Compound; Space group; System; Functional; Remark; Result; experiment
Si3NbC4; Cmmm; -; GGA-PBE; -; density of electronic states g(E) within roughly 0.2 eV on either side of the Fermi level 0.218 states/eV per atom; -
monoclinic CuInW2O8; C2/c, no. 15; -; GGA-PBEsol; -; theoretical Eg (direct) 0.708 eV; -
LiCu4PBi2; P4/mmm; -; PET-MAD-S 1.6 (machine-learned potential); without LO-TO splitting; highest-frequency Γ mode without LO–TO splitting 404 cm⁻¹; -
In4Sb3P; P-43m; -; PET-OMAD-S (machine-learned potential); -; E_form -0.08 eV per atom; -
monoclinic WMo3O12; Pm, no. 6; under biaxial strain of -1.5% in the (001) plane, other dimensions fixed; HSE06@PBE; -; theoretical Eg (direct) 3.614 eV; -
monoclinic Mo4SSe7; Pm, no. 6; +3% equibiaxial strain in (001); PBE0; -; theoretical bandgap 1.50 eV; -
orthorhombic GaAl3; Cmmm, no. 65; -; WC; -; K0 76 GPa; -
MnCoB2; Pmn21; -; RPBE; doubtful: it includes the strain energy of another functional's geometry; E_form -0.35 eV per atom; -
tetragonal RbSr3AsSe2; P4/mmm, no. 123; -3% equibiaxial strain in (001); r²SCAN; -; "density of electronic states g(E) within roughly 0.2 eV on either side of the Fermi level 0.177 states/eV per atom; strain energy Es 17.42 meV atom⁻¹; mean in-plane stress (negative in compression) -2.655 GPa"; -
trigonal InScN2; P3m1, no. 156; -; GGA-PBEsol; -; "density ρ 5.330 g/cc; average nearest-neighbor distance ⟨dNN⟩ 2.108 angstrom; lattice constant a 3.561 angstrom; c-axis lattice parameter 10.65 angstrom; average of the 4 shortest interatomic distances from the Sc site 2.096 angstrom"; -
elpasolite CLLC; -; at p = 3 GPa; PBEsol+D3(BJ); -; volume 25.8 Å3/atom; -
trigonal V3Co2NiSi3; P3m1, no. 156; -; LDA; -; net spin moment 0.00 μ_B/atom; -
orthorhombic Hf2ZrC3; Cmcm, no. 63; under biaxial strain of -2.4% in the (001) plane, other dimensions fixed; GGA-PBE; -; "density of electronic states g(E) within roughly 0.4 eV on either side of the Fermi level 0.137 states/eV per atom; strain energy Es 30.68 meV atom⁻¹; mean in-plane stress (negative in compression) -16.75 GPa"; -
hexagonal titanium dioxide; P6222, no. 180; -; revPBE; -; theoretical Eg (direct) 3.434 eV; TiO2 (anatase, I41/amd): smallest direct gap = 3.5 eV
tetragonal K2AuFeH6; P4/mmm, no. 123; -; GGA-PBE; doubtful; largest on-site spin moment 2.184 Bohr magnetons; -
hexagonal CoNi3; P63/mmc, no. 194; -; GGA-PBEsol; -; "density of electronic states g(E) within roughly 0.2 eV on either side of the Fermi level 1.530 states/eV per atom; electron spin polarization in an energy window around EF -78.68 %; largest on-site spin moment 1.745 Bohr magnetons; total energy with respect to the R-3m structure 24.13 meV atom⁻¹"; CoNi3 (Fm-3m): ordered moment = 1.9 μB (for Co, neutron diffraction)